Relaxed structures from a DFT study of these cases:
- an N dangling bond (backed by three Ga) with added F near the interface of Si3N4 on the polar faces of GaN
- an N dangling bond (backed by three Ga) near the interface of Si3N4 on the polar faces of GaN

They can include metastable forms and reference structures, such as a clean host or a free molecule. Learned potentials proposed many of the starting structures, and made any amorphous part.

A periodic cell (FGa75H20N146Si50, charge -1, net moment 1 μB), relaxed in HSE06:
292
Lattice="11.4786 0 0 -0.4415 11.4701 0 -0.2932 -0.2245 23.9293" pbc="T T T"
N 10.17 1.221 0.432
N 0.075 6.613 0.556
N 9.194 4.383 0.697
N 7.003 1.958 0.837
N 3.847 2.703 0.839
N 0.776 3.56 0.837
N 6.147 4.972 0.762
N 2.19 8.845 0.835
N 10.565 9.628 0.772
N 4.319 11.079 0.771
N 1.704 0.427 0.871
N 3.08 5.763 0.904
N 5.288 8.063 0.89
N 7.45 10.38 0.979
N 8.376 7.323 1.144
Ga 8.755 2.483 1.239
Ga 0.411 1.673 1.345
Ga 10.203 7.833 1.328
Ga 9.255 10.955 1.305
Ga 6.556 0.243 1.411
Ga 5.698 3.165 1.403
Ga 10.961 4.868 1.413
Ga 4.781 6.249 1.414
Ga 1.808 7.018 1.373
Ga 0.859 10.172 1.376
Ga 3.397 0.891 1.451
Ga 2.593 4.07 1.467
Ga 7.855 5.516 1.469
Ga 7.021 8.6 1.527
Ga 3.942 9.327 1.48
N 0.366 1.733 3.335
N 8.812 2.491 3.273
N 10.979 4.822 3.342
N 10.133 7.84 3.319
N 9.236 10.928 3.296
N 6.55 0.177 3.383
N 3.491 0.936 3.407
N 5.661 3.25 3.372
N 2.58 3.989 3.415
N 7.883 5.521 3.403
N 4.832 6.306 3.393
N 1.708 7.08 3.363
N 3.924 9.352 3.406
N 0.829 10.112 3.36
N 7.013 8.605 3.454
Ga 7.024 1.98 3.937
Ga 1.694 0.442 3.973
Ga 10.104 1.225 3.987
Ga 3.912 2.722 4.027
Ga 0.812 3.499 3.995
Ga 9.226 4.249 3.986
Ga 6.111 5.014 4.028
Ga 3.04 5.795 3.977
Ga -0.036 6.588 4.018
Ga 8.365 7.323 3.997
Ga 2.137 8.854 4.018
Ga 10.545 9.639 3.973
Ga 7.471 10.415 3.995
Ga 4.363 11.145 4.045
Ga 5.245 8.074 4.051
N 7.015 1.976 5.923
N 9.225 4.264 5.941
N 3.03 5.796 5.95
N 10.537 9.639 5.938
N 1.696 0.448 5.956
N 10.101 1.213 5.957
N 3.91 2.733 5.981
N 0.817 3.502 5.956
N 6.122 5.022 5.972
N -0.057 6.572 5.969
N 8.352 7.335 5.952
N 5.236 8.087 5.991
N 2.14 8.867 5.971
N 7.464 10.405 5.955
N 4.354 11.15 5.995
Ga 6.57 0.2 6.593
Ga 3.454 0.954 6.615
Ga 0.388 1.722 6.62
Ga 8.769 2.482 6.582
Ga 5.682 3.231 6.59
Ga 2.584 4.015 6.598
Ga 10.988 4.779 6.594
Ga 7.893 5.545 6.56
Ga 4.791 6.292 6.6
Ga 1.721 7.077 6.593
Ga 10.11 7.869 6.598
Ga 7.014 8.615 6.571
Ga 3.904 9.363 6.609
Ga 0.817 10.143 6.616
Ga 9.224 10.902 6.608
N 8.762 2.491 8.539
N 5.671 3.23 8.544
N 10.996 4.785 8.547
N 7.884 5.559 8.502
N 4.792 6.283 8.55
N 1.72 7.083 8.538
N 7.001 8.621 8.52
N 6.553 0.188 8.559
N 3.45 0.959 8.575
N 0.392 1.722 8.596
N 2.581 4.013 8.559
N 10.112 7.898 8.552
N 3.895 9.35 8.551
N 0.819 10.14 8.59
N 9.218 10.902 8.573
Ga 9.208 4.295 9.13
Ga -0.051 6.595 9.142
Ga 8.337 7.348 9.123
Ga 5.238 8.077 9.142
Ga 10.089 1.222 9.195
Ga 6.996 1.973 9.188
Ga 3.9 2.744 9.215
Ga 0.836 3.509 9.242
Ga 6.132 5.011 9.158
Ga 3.016 5.795 9.201
Ga 2.136 8.854 9.225
Ga 7.446 10.391 9.19
Ga 4.323 11.135 9.175
Ga 1.709 0.434 9.28
Ga 10.549 9.672 9.287
N 8.343 7.372 11.038
N 10.062 1.239 11.136
N 9.199 4.337 11.056
N 6.142 4.98 11.11
N 3.003 5.801 11.147
N -0.061 6.631 11.063
N 5.245 8.043 11.079
N 4.279 11.086 11.11
N 6.993 1.961 11.156
N 3.894 2.754 11.171
N 0.827 3.526 11.238
N 2.142 8.83 11.185
N 7.428 10.391 11.162
N 1.714 0.419 11.257
N 10.551 9.737 11.322
Ga 6.474 0.157 11.717
Ga 8.774 2.562 11.703
Ga 10.96 4.865 11.664
Ga 7.872 5.619 11.724
Ga 4.797 6.247 11.708
Ga 10.088 7.891 11.742
Ga 6.998 8.58 11.71
Ga 0.353 1.707 11.847
Ga 5.664 3.214 11.778
Ga 1.671 7.048 11.827
Ga 3.929 9.277 11.753
Ga 3.485 0.957 11.859
Ga 2.601 4.05 11.927
Ga 9.126 10.998 11.871
Ga 0.925 10.101 12.022
H 3.711 1.102 13.439
H 0.218 1.511 13.389
N 6.102 0.024 13.548
N 8.949 2.949 13.553
N 10.793 5.198 13.597
N 8.082 5.769 13.638
N 5.009 6.093 13.602
N 9.986 7.811 13.636
N 6.976 8.266 13.596
N 1.387 7.128 13.746
N 4.045 8.676 13.743
N 2.931 4.286 13.803
N 9.024 -0.003 13.941
N 5.563 3.131 13.874
H -0.023 4.532 14.023
N 1.54 9.808 13.978
H 6.53 3.389 14.097
Si 9.154 4.57 14.089
H 4.252 9.606 14.135
Si 8.394 7.411 14.167
Si 5.485 7.602 14.198
Si -0.23 6.837 14.285
Si 4.533 4.647 14.363
H 0.452 2.642 14.483
Si 2.368 8.335 14.493
H 9.312 10.97 14.501
Si 5.606 1.342 14.593
Si 6.954 11.187 14.621
Si 8.842 1.718 14.721
N 0.545 3.398 15.162
N 7.26 1.381 15.284
Si 2.16 3.921 15.282
Si 0.866 10.575 15.286
N 1.504 0.784 15.522
N 10.647 10.63 15.719
N 3.347 2.743 15.841
N 9.202 4.318 15.752
N 4.648 0.473 15.894
N 10.102 1.831 15.914
N 5.681 7.65 15.903
N 8.461 7.857 15.869
N 6.571 10.176 15.912
N -0.404 6.798 16.031
N 4.676 4.836 16.088
Si 10.611 3.455 16.187
N 2.795 8.038 16.174
Si -0.112 0.788 16.31
Si 3.007 1.179 16.276
H 9.032 5.096 16.375
N 1.926 5.261 16.415
Si 7.026 8.593 16.436
Si 9.793 7.591 16.937
Si 4.368 7.931 16.904
N 1.258 10.003 16.917
Si 5.259 10.87 16.915
Si 4.51 3.344 16.979
H 6.403 2.066 17.067
Si 3.423 5.4 17.215
Si 0.467 5.757 17.182
Si -0.39 10.185 17.356
N 4.227 9.583 17.511
N 11.06 4.212 17.623
Si 2.497 9.158 17.613
N 5.667 2.364 17.708
N 2.586 1.353 17.922
H 6.824 6.055 17.85
N -0.138 0.323 18.024
N 10.268 8.909 18.001
N 9.403 6.42 18.107
N 4.058 6.702 18.103
N 7.058 8.794 18.137
N 6.819 0.136 18.154
N 3.482 4.002 18.201
H 2.038 0.615 18.336
N 0.578 6.746 18.614
H 8.689 2.163 18.788
Si 7.926 6.023 18.83
Si 2.674 2.722 18.943
Si 7.351 10.382 18.859
Si 5.871 1.286 19.144
N 9.645 2.22 19.119
Si 10.051 3.902 19.063
N 2.101 8.844 19.34
Si 10.35 0.689 19.428
N 8.353 4.446 19.359
Si 10.536 6.524 19.435
N 8.951 10.698 19.473
Si 6.497 8.15 19.709
Si 10.03 9.266 19.746
Si 4.282 6.291 19.833
N 4.964 -0.068 19.938
Si 1.594 7.264 19.944
N 1.313 3.025 19.974
N 3.83 2.276 20.105
N 10.938 4.967 20.09
N 5.419 4.899 20.18
N 7.483 6.906 20.235
N 2.568 5.865 20.264
N 4.886 7.948 20.257
N 6.622 9.787 20.299
N 6.399 2.48 20.35
Si 7.109 4.052 20.448
N 9.837 7.73 20.402
N 2.13 0.313 20.501
Si 1.134 4.656 20.612
N -0.044 9.883 20.606
Si 1.7 10.054 20.584
Si 3.764 0.716 20.799
Si 4.896 3.355 20.757
Si 4.794 9.752 20.797
N 10.986 0.945 21.137
Si 1.127 1.595 21.053
H -0.398 10.672 21.155
H 0.124 8.194 21.497
N 0.708 7.36 21.555
Si 8.549 7.412 21.669
N 3.143 9.889 21.666
Si 7.316 10.235 21.859
N 8.326 0.448 22.07
H 7.517 1.046 22.246
N 7.364 4.277 22.182
N 8.489 9.092 22.168
N 0.818 4.823 22.327
N 4.527 3.591 22.417
N 9.603 6.012 22.405
N 5.554 10.187 22.379
N 4.062 0.924 22.474
Si 9.801 1.3 22.482
N 1.675 2.285 22.543
N 10.14 3.052 22.536
H 5.278 6.042 22.558
Si -0.148 6.217 22.639
Si 8.98 4.42 22.845
F 7.316 6.983 22.759
Si 5.778 4.72 22.931
Si 4.068 10.822 22.944
Si 3.428 2.39 23.043
Si 0.392 3.354 23.04
H 1.946 8.614 23.744
H 10.142 9.397 23.681
H 5.05 7.869 23.801
H 7.077 10.009 23.91

A periodic cell (FGa75H20N146Si50, charge -2), relaxed in HSE06:
292
Lattice="11.4786 0 0 -0.4415 11.4701 0 -0.2932 -0.2245 23.9293" pbc="T T T"
N 10.169 1.217 0.434
N 0.067 6.613 0.556
N 9.19 4.376 0.702
N 7.003 1.952 0.843
N 3.847 2.7 0.845
N 0.773 3.559 0.842
N 6.146 4.964 0.773
N 2.19 8.845 0.847
N 10.564 9.619 0.789
N 4.32 11.076 0.774
N 1.702 0.42 0.879
N 3.08 5.764 0.916
N 5.289 8.062 0.903
N 7.447 10.373 0.985
Ga 8.752 2.491 1.246
N 8.374 7.314 1.218
Ga 0.41 1.67 1.348
Ga 10.128 7.816 1.346
Ga 9.252 10.942 1.309
Ga 6.563 0.234 1.421
Ga 5.705 3.167 1.412
Ga 10.952 4.877 1.416
Ga 4.787 6.25 1.421
Ga 1.796 7.016 1.375
Ga 0.85 10.162 1.387
Ga 3.396 0.886 1.455
Ga 2.592 4.07 1.472
Ga 7.872 5.574 1.47
Ga 7.068 8.554 1.522
Ga 3.95 9.318 1.486
N 0.368 1.732 3.341
N 8.816 2.482 3.28
N 10.982 4.821 3.349
N 9.239 10.924 3.305
N 6.55 0.181 3.393
N 3.493 0.935 3.413
N 5.658 3.244 3.382
N 2.582 3.986 3.422
N 7.877 5.48 3.431
N 4.836 6.302 3.403
N 1.72 7.076 3.371
N 10.184 7.854 3.367
N 3.921 9.353 3.414
N 0.837 10.119 3.373
N 6.992 8.626 3.479
Ga 7.026 1.98 3.938
Ga 8.374 7.32 3.888
Ga 1.698 0.442 3.975
Ga 10.104 1.218 3.988
Ga 3.913 2.72 4.029
Ga 0.81 3.5 3.995
Ga 9.225 4.245 3.99
Ga 6.117 5.009 4.034
Ga 3.047 5.795 3.977
Ga -0.026 6.591 4.03
Ga 2.138 8.852 4.019
Ga 10.554 9.636 3.985
Ga 7.469 10.409 3.998
Ga 4.366 11.142 4.046
Ga 5.251 8.076 4.054
N 7.017 1.976 5.931
N 8.355 7.334 5.92
N 1.7 0.449 5.964
N 10.105 1.214 5.964
N 3.912 2.731 5.988
N 0.821 3.499 5.961
N 9.233 4.258 5.954
N 6.119 5.019 5.984
N 3.033 5.794 5.956
N -0.048 6.565 5.986
N 5.232 8.085 6.002
N 2.142 8.867 5.978
N 10.543 9.647 5.956
N 7.467 10.41 5.966
N 4.355 11.15 6.001
Ga 7.9 5.556 6.537
Ga 7.026 8.606 6.546
Ga 6.573 0.199 6.592
Ga 3.457 0.954 6.616
Ga 0.39 1.721 6.619
Ga 8.772 2.482 6.583
Ga 5.685 3.232 6.591
Ga 2.587 4.014 6.596
Ga 10.992 4.776 6.596
Ga 4.793 6.291 6.599
Ga 1.725 7.076 6.595
Ga 10.101 7.864 6.575
Ga 3.907 9.361 6.609
Ga 0.82 10.143 6.618
Ga 9.226 10.903 6.61
N 8.764 2.49 8.545
N 5.672 3.229 8.55
N 7.887 5.561 8.494
N 1.724 7.084 8.544
N 10.113 7.897 8.546
N 7.003 8.621 8.512
N 6.553 0.189 8.564
N 3.451 0.96 8.579
N 0.394 1.722 8.601
N 2.582 4.013 8.563
N 10.999 4.783 8.555
N 4.793 6.283 8.555
N 3.897 9.352 8.556
N 0.823 10.142 8.597
N 9.219 10.904 8.58
Ga 9.208 4.298 9.123
Ga 6.138 5.013 9.149
Ga -0.051 6.598 9.134
Ga 8.339 7.348 9.111
Ga 5.243 8.078 9.133
Ga 10.091 1.222 9.195
Ga 6.998 1.973 9.187
Ga 3.902 2.745 9.213
Ga 0.838 3.508 9.242
Ga 3.018 5.795 9.2
Ga 2.139 8.855 9.224
Ga 7.447 10.388 9.182
Ga 4.324 11.136 9.173
Ga 1.711 0.435 9.28
Ga 10.55 9.669 9.278
N 8.344 7.374 11.033
N 10.063 1.241 11.138
N 9.2 4.339 11.053
N 6.145 4.982 11.108
N 3.005 5.801 11.148
N -0.06 6.633 11.059
N 5.246 8.045 11.076
N 4.279 11.088 11.111
N 6.995 1.963 11.158
N 3.896 2.755 11.172
N 0.828 3.526 11.241
N 2.143 8.832 11.187
N 7.428 10.391 11.16
N 1.716 0.42 11.262
N 10.553 9.738 11.321
Ga 6.475 0.159 11.713
Ga 8.776 2.565 11.7
Ga 10.961 4.867 11.657
Ga 7.874 5.622 11.718
Ga 4.799 6.248 11.702
Ga 10.088 7.892 11.735
Ga 6.999 8.581 11.704
Ga 3.93 9.278 11.749
Ga 0.354 1.708 11.848
Ga 5.666 3.217 11.774
Ga 1.672 7.05 11.822
Ga 3.487 0.958 11.859
Ga 2.602 4.051 11.924
Ga 9.127 10.998 11.864
Ga 0.924 10.101 12.021
H 3.715 1.106 13.441
H 0.218 1.509 13.39
N 6.099 0.03 13.544
N 8.951 2.953 13.55
N 10.794 5.201 13.592
N 8.083 5.771 13.635
N 5.008 6.096 13.598
N 9.986 7.813 13.63
N 6.976 8.267 13.592
N 1.389 7.13 13.741
N 4.044 8.678 13.741
N 2.931 4.288 13.8
N 9.021 0.001 13.94
N 5.561 3.136 13.873
H -0.022 4.535 14.018
N 1.535 9.807 13.983
H 6.528 3.394 14.097
Si 9.156 4.573 14.085
H 4.251 9.607 14.133
Si 8.395 7.414 14.163
Si 5.484 7.605 14.193
Si -0.229 6.84 14.28
Si 4.531 4.651 14.36
H 0.453 2.641 14.476
Si 2.367 8.336 14.492
H 9.308 10.973 14.501
Si 5.601 1.347 14.59
Si 6.95 11.195 14.617
Si 8.841 1.721 14.719
N 0.545 3.398 15.153
N 7.257 1.387 15.278
Si 2.159 3.924 15.277
Si 0.861 10.571 15.293
N 1.501 0.781 15.524
N 9.206 4.322 15.747
N 10.643 10.629 15.726
N 3.343 2.743 15.836
N 4.644 0.475 15.89
N 10.104 1.831 15.907
N 5.68 7.655 15.897
N 8.462 7.865 15.863
N 6.564 10.182 15.904
N -0.4 6.805 16.024
N 4.67 4.839 16.084
Si 10.613 3.454 16.181
N 2.792 8.037 16.172
Si -0.115 0.787 16.314
Si 3.004 1.18 16.274
H 9.045 5.101 16.372
N 1.925 5.263 16.408
Si 7.025 8.601 16.427
Si 9.796 7.599 16.934
Si 4.367 7.933 16.901
N 1.252 9.998 16.922
Si 5.255 10.874 16.914
Si 4.505 3.347 16.974
H 6.406 2.077 17.07
Si 3.419 5.403 17.214
Si 0.466 5.759 17.177
Si -0.397 10.186 17.367
N 4.221 9.586 17.506
N 11.067 4.206 17.615
Si 2.493 9.155 17.617
N 5.661 2.371 17.703
H 6.849 6.023 17.781
N 2.585 1.355 17.92
N -0.135 0.329 18.028
N 10.256 8.913 18.008
N 6.805 0.144 18.149
N 9.417 6.408 18.083
N 4.057 6.704 18.099
N 7.046 8.809 18.121
N 3.475 4.002 18.195
H 2.038 0.617 18.336
N 0.583 6.747 18.606
Si 7.93 6.011 18.787
Si 2.678 2.721 18.945
Si 7.341 10.393 18.853
H 8.646 2.178 18.974
Si 5.854 1.296 19.146
N 9.648 2.221 19.112
Si 10.052 3.899 19.055
N 2.097 8.843 19.342
Si 10.349 0.69 19.431
N 8.355 4.444 19.351
Si 10.539 6.516 19.423
N 8.942 10.708 19.46
Si 6.493 8.152 19.691
Si 4.281 6.294 19.835
Si 10.008 9.266 19.771
N 4.962 -0.07 19.938
Si 1.588 7.262 19.949
N 1.324 3.022 19.982
N 3.852 2.266 20.088
N 10.945 4.962 20.077
N 5.414 4.901 20.175
N 7.488 6.904 20.168
N 6.408 2.49 20.344
N 2.568 5.866 20.264
N 4.885 7.951 20.25
N 6.617 9.788 20.29
N 9.84 7.713 20.388
N 2.129 0.313 20.501
Si 7.107 4.072 20.451
Si 1.131 4.654 20.618
N -0.05 9.884 20.607
Si 1.696 10.053 20.588
Si 3.763 0.71 20.803
Si 4.902 3.355 20.761
Si 4.797 9.751 20.797
N 10.986 0.94 21.141
Si 1.125 1.592 21.061
H -0.4 10.671 21.163
H 0.117 8.188 21.496
N 0.703 7.356 21.555
Si 8.54 7.406 21.645
N 3.144 9.891 21.665
Si 7.324 10.235 21.85
N 8.326 0.45 22.067
N 8.526 9.105 22.102
N 7.357 4.283 22.184
H 7.519 1.034 22.286
N 0.811 4.822 22.327
N 4.525 3.586 22.417
N 9.592 6.006 22.389
N 5.558 10.188 22.375
N 4.061 0.922 22.475
Si 9.801 1.299 22.496
N 1.674 2.284 22.547
N 10.138 3.05 22.536
H 5.257 6.031 22.569
F 7.248 7.02 22.614
Si -0.162 6.216 22.651
Si 8.973 4.425 22.858
Si 0.387 3.353 23.047
Si 5.774 4.718 22.95
Si 4.072 10.82 22.95
Si 3.427 2.387 23.052
H 10.15 9.382 23.698
H 5.057 7.861 23.815
H 1.944 8.614 23.756
H 7.058 10.004 23.917
